Calculated properties

Compound & Space group & System & Method & Remark & Result \\
\hline
($\bar{1}$11)-oriented monoclinic HfO$_2$ after surface hydroxylation (2.3 × 10¹⁴ terminal and 2.3 × 10¹⁴ bridging OH groups/cm²) & - & surface Hf atom (bonded to 6 O, and to O of the adsorbate; 1.9 Å below the adsorbate-free surface's top heavy atom; one of 2 alike) beside intact adsorbed tricarbonyl(1,3-cyclohexadiene)ruthenium, at a coverage of 0.76/nm² & r2SCAN on r2SCAN+rVV10 geometries & - & ground-state q$_{Bader}$(Hf) 2.65 e; final-state Bader charge of Hf, including the core-hole charge 2.79 e; initial-state Hf 4f7/2 CLS range over like atoms (max − min) 0.07 eV \\
beta-Si$_3$N$_4$ & P6$_3$/m, #176 & H$_{\mathrm{i}}$-Ti$_{\mathrm{Si}}$ pair, charge 0, spin 1/2, about Cs symmetry, nucleus: N with 2 Si at 1.67 Å and 1 Ti at 1.91 Å, 1.91 Å from the atom with the most spin & DD-PBE0 on HSE06 geometries & - & ¹⁴N isotropic hyperfine coupling constant -4.79 MHz; dipolar hyperfine coupling T of ¹⁴N (A∥ = A$_{iso}$ + 2T) 1.03 MHz; ¹⁴N nuclear quadrupole coupling constant 1.20 MHz; net spin within the atom's Voronoi cell 0.022 electrons \\
gas-phase dissociative ionization e⁻ + SiHMeCl → SiMeCl⁺ + H + 2 e⁻ & - & - & ωB97M-V//ωB97X-D3(BJ) & not checked against measurements & thermochemical threshold at 0 K 10.86 eV \\
an N dangling bond (backed by two Al and one Ga) near the interface of SiO2 on the polar faces of Al0.25Ga0.75N & - & 0.8 Å into the Al0.25Ga0.75N from interface 2, the N face, (000-1), of Al0.25Ga0.75N against SiO2, total charge 0, reaction: N• + H2 → N-H + H & LC-ωPBE & one path at one site in one model; not checked against measurements & IS energy referenced to the separated reactants, neutral dangling bond and gas-phase H$_2$ 0.65 eV; apparent activation energy relative to the separated neutral dangling bond and gas-phase H$_2$ 0.80 eV; relative energy of the final state (zero: separated neutral dangling bond and H$_2$ gas molecule) -0.01 eV; energy of the separated products relative to the separated reactants -0.39 eV \\
cubic ZrN & - & Al$_{\mathrm{Zr}}$ center & r2SCAN & not checked against measurements & one third of the trace of the isotropic elastic dipole tensor, Tr(P)/3 (positive if the defect expands the lattice) -9.6 eV \\
a-InGaZnO (In:Ga:Zn = 2:1:1) & - & O atom (bonded to 2 In and 1 Ga; 1.89 Å from the defect) at an O vacancy (charge +2; the missing O was bonded to 1 In, 1 Ga and 2 Zn; nearest metals Zn at 1.9 Å, Ga at 2.0 Å, In at 2.0 Å, Zn at 2.7 Å and Zn at 3.7 Å) & r2SCAN & not checked against measurements; a learned potential made the glass; includes a lasting rearrangement of the glass; without the cell's charged background, about 0.2 eV higher per unit of positive charge; with the core hole its sign may differ & initial-state O 1s core-level binding energy shift relative to the O average in the defect-free film 0.20 eV; initial-state contribution to the O 1s binding energy shift, referenced to the same atom with no defect present 0.62 eV \\
hexagonal MoP & P$\bar{6}$m2, #187 & free-standing (0001) slab, 0.8 nm thick,, 5 atomic layers, Mo-terminated on both sides, ordered Cl adlayer of 5.5 atoms/nm² on the top surface, T = 300 K, transport along [11$\bar{2}$0] & PBEsol on rescaled r2SCAN geometries & not checked against measurements; the adsorbed atoms are so close that they probably repel and overlap; for the clean film: functionals differ widely on its moments & ballistic conductance relative to the clean film along the same crystal direction 0.688 \\
bond scission of adsorbed AlH(CH$_3$)$_2$Cl that gives AlH(CH$_3$)Cl* and CH$_3$* on the Al-terminated (100) surface of RuAl & - & - & r2SCAN+rVV10//rev-vdW-DF2 & this method puts whole depositions too far uphill & ΔE$_{rxn}$ (species adsorbed separately) 0.06 eV \\
C$_2$H$_5$* → CH$_3$* + CH$_2$* on Al/Sc-terminated Al$_3$Sc(111) & - & - & harmonic transition-state theory on RPBE//rev-vdW-DF2 & - & log10(k$_1$/s⁻¹), forward step, T = 200 °C -5.1; log10(k$_1$/s⁻¹), forward step, T = 300 °C -1.8; log10(k$_1$/s⁻¹), forward step, T = 400 °C 0.5; log10 of the reverse rate constant in s⁻¹ at 300 °C, per site at unit coverages -3.8 \\
third intermediate in the aqueous cleavage of the Si-N bond of Si(NH2)2F-NHSiH3 (a cluster model of silicon nitride) by HF2⁻ & - & 1 further explicit water, etchant at 1 mol/L, associative path; at this point: adduct & ωB97M-V/SMD//B3LYP-D4 & - & bond order (Wiberg) of the Si–N linkage to the departing fragment 0.61; IAO-derived charge of the silicon center 1.86 e; net atomic charge of the leaving N from IAO population analysis -1.21 e \\
cubic Rh & Fm$\bar{3}$m, #225 & C$_{\mathrm{i}}$ center, lowest-energy site, C coordinated by 6 Rh, relative to C in diamond & r2SCAN+rVV10 on rescaled r2SCAN geometries & the same calculation in r2SCAN missed its lab check on heats of solution & energy of solution ΔE$_{sol}$ (ZPE not included) 1.03 eV \\
an O vacancy near the interface of amorphous HfO2 on monolayer WS2 & - & 6.1 Å into the amorphous HfO2 from interface 1, at a site bonded to 3 Hf, Fermi level at the VBM of monolayer WS2, against O2 molecules & HSE06+D3(BJ) & one site in one model; includes a wider rearrangement of the stack; not converged with the cell's size; a lower structure may be missing; not checked against measurements & formation energy, charge state +2 1.08 eV \\
m-ZrO$_2$($\bar{1}$11) hydroxylated with 4.5 bridging OH nm⁻² & - & reaction O-H* + HfCl4 → O-HfCl3* + HCl at a full inhibitor layer of acetylacetone (enol) (bound by Hacac + OH* → C5H7O2* + H2O; 3.0 per nm²), less one molecule per cell,, 1.33 nm² periodic slab, gas held at 10 Pa & transition-state theory on optB88-vdW//r2SCAN+rVV10 & not checked against measurements; a lower path may exist; from a constrained structure, not a true saddle; the reference layer relaxed to a lower form; the top may be a constrained point on the way into the layer; with estimated vibrations & Arrhenius activation energy at 250 °C, relative to the adsorbed state 0.71 eV; log10 k$_{fwd}$ (k$_{fwd}$ in s⁻¹, adsorbed reactant) at 250 °C 6.7; log10 of the reactive sticking coefficient at 250 °C 0.0 \\
pristine Ru(0001) & - & inhibitor layer of trimethoxy(propyl)silane (bound by Si(nPr)(OMe)3 → SiC6H15O3* + ½ H2), A = 1.57 nm² per cell & optB88-vdW//r2SCAN+rVV10 & r2SCAN+rVV10 missed its lab check on layers' densities and losses & saturation coverage, until sites run out or further molecules gain over 1.1 eV less than the first 1.9 molecules per nm² \\
substitutional Cl at the O site in low-density amorphous InGaZnO$_4$ (ρ = 5.24 g/cm³) & - & in place of an O atom that was bonded to Ga at 1.86 and 1.90 Å and Zn at 2.03 and 2.27 Å, Fermi level at the bottom of the conduction band, with 1/2 Cl$_2$ and 1/2 O$_2$ as references & r2SCAN & a learned potential made the glass; not checked against measurements; one site in one model & formation energy of the defect in the +1 charge state 1.84 eV \\
interfacial Al in Mo(110)/bcc Ta(110) matched in a coincidence cell & - & 1 solute per 0.63 nm², 9:8 surface unit cell match, twist angle 19.5°, Ta strain 1.1% and 1.1% & RPBE & the same calculation in r2SCAN missed its lab check; an idealized interface, with no sites tried inside the Ta; an atom of the conductor has entered the other material & Rice-Wang embrittlement energy per solute atom, signed negative for embrittlers and positive for cohesion enhancers, solute ending up on the Mo fracture surface -0.80 eV \\
a-InGaZnO (In:Ga:Zn = 1:1:4) & - & Zn atom (bonded to 4 O; 2.71 Å from the defect) at an O vacancy holding one H (charge -1; as H on metal; the missing O was bonded to 4 Zn; nearest metals Zn at 1.5 Å, Zn at 1.7 Å, In at 2.1 Å, Zn at 2.7 Å and Zn at 3.3 Å) & r2SCAN & not checked against measurements; a learned potential made the glass; it may ionize in a larger cell; metals trap two of the electrons, and in HSE06 such forms are almost never as stable as charge +1; without the cell's charged background, about 0.2 eV higher per unit of positive charge; with the core hole its sign may differ & initial-state Zn 1s core-level binding energy shift relative to the Zn average in the defect-free film -0.03 eV; initial-state contribution to the Zn 1s binding energy shift, referenced to the same atom with no defect present 0.07 eV \\
bare Co(0001) surface & - & N atom (in C6H15NSi; bonded to 2 C and Si) of reacted SiH3(NiPr2) (split into C6H15NSi (on Co) and 2 × H (on Co)), at a coverage of 1.19/nm² & PBEsol ΔSCF on r2SCAN+rVV10 geometries & not checked against measurements; other products may be lower; the hole is probably overscreened in this small cell & shift in N 1s binding energy from that of N bonded to 2 C and Si in SiH$_3$(NiPr$_2$) vapor, after adding the surface's pre-adsorption work function -0.31 eV \\
Si(111) with a full layer of H, one on each top Si atom & - & etch step (*Si)3SiH + HBr(g) → (*Si)2SiHBr + *SiH (HBr breaking the Si-Si back bond), surface area of 1.15 nm² per cell & HSE06-D3(BJ)//r2SCAN+rVV10 & not checked against measurements & reactant adsorption energy before reaction (negative means binding) -0.20 eV; ΔE from the separated reactants to the product -0.08 eV \\
aqueous conversion of [Bi(H3SiO4)(H2O)7]²⁺ (dodecahedral, singlet, ligand bound by 1 O, protonated at O ×3) to [Bi(H3SiO4)(H2O)5]²⁺ (pentagonal pyramidal, singlet, ligand bound by 1 O, protonated at O ×3) & - & balanced by liquid water; ligand, in any protonation state: silicate & LC-ωPBE-D3(BJ)/SMD//B3LYP-D4 with no outer waters & not checked against measurements & standard Gibbs energy change at 25 °C -12.5 kJ/mol \\
amorphous In-Ga oxide (In:Ga = 1:5) & - & Ga atom (neighbours O at 1.83, 1.84, 1.88 and 1.91 Å; nearest metal Ga at 2.83 Å; 2.77 Å from the defect) at interstitial H (charge +1; as a hydroxyl; nearest metals Ga at 2.4 Å, Ga at 2.5 Å, In at 2.5 Å, Ga at 2.8 Å and Ga at 2.9 Å) & LAK ΔSCF on r2SCAN geometries & not checked against measurements; a learned potential made the glass; without the cell's charged background, about 0.2 eV higher per unit of positive charge & Ga 2p core-level binding energy shift relative to the Ga average in the defect-free film 0.10 eV \\
gas-phase reaction MnEt(CO)5 → MnEt(CO)4 + CO & - & - & ωB97M-V//PBE0-D3(BJ) & this method missed its lab check & bond dissociation enthalpy (BDE) at 298 K 84.0 kJ/mol; G(products) − G(reactants) at 298 K and 1 bar 42 kJ/mol; G(products) − G(reactants) at 500 K and 1 bar 11 kJ/mol; G(products) − G(reactants) at 700 K and 1 bar -19 kJ/mol \\
the gas-phase reaction PtMe2(cod) + SiH4 → PtHMe(cod) + SiH3Me & - & cod: 1,5-cyclooctadiene & r2SCAN-D4//PBE0-D3(BJ) & not checked against measurements & ΔrH(298 K) -34.9 kJ/mol \\
O vacancy in amorphous In–Zn–O with a cation ratio In:Zn of 1:1 & - & N = 162 atoms, sample 2 & DD-PBE0 + transition-state theory with r2SCAN prefactors & a learned potential made the glass; not checked against measurements & trap-limited defect diffusivity at 100 °C as log10(D in cm²/s), E$_F$ at the CBM, trapping in charge state 0 -21.6; trap-limited defect diffusivity at 200 °C as log10(D in cm²/s), E$_F$ at the CBM, trapping in charge state 0 -17.5; trap-limited defect diffusivity at 300 °C as log10(D in cm²/s), E$_F$ at the CBM, trapping in charge state 0 -14.9; trap-limited defect diffusivity at 400 °C as log10(D in cm²/s), E$_F$ at the CBM, trapping in charge state 0 -13.0 \\